Compound	Symmetry	System	Method	Remark	Result
zinc-blende GaP	F-43m	Cl on P's site, charge 0, atom: P with 4 Ga at 2.37 to 2.66 Å, 3.7 Å from the defect	PBEsol ΔSCF on r2SCAN geometries	such values missed their lab check, which had only other elements; one k-point can split like atoms by about 0.3 eV	P 2p BE shift vs. pristine crystal -0.11 eV
zinc-blende InP	F-43m	Cu on In's site, charge -2, atom: P with 1 Cu at 2.30 Å and 3 In at 2.53 to 2.54 Å, 2.3 Å from the defect	PBEsol ΔSCF on r2SCAN geometries	such values missed their lab check, which had only other elements; one k-point can split like atoms by about 0.3 eV	P 2p BE shift vs. pristine crystal -0.66 eV
molybdenite (molybdenum(IV) sulfide)	#194	Cl_S-P_S associate, 2H polytype, at the measured lattice, charge 0, atom: P with 3 Mo at 2.43 Å, part of the defect	HSE06 ΔSCF on r2SCAN geometries	such values missed their lab check, which had only other elements	P 2p core-level binding energy shift relative to substitutional P on the S site in charge state -1 0.49 eV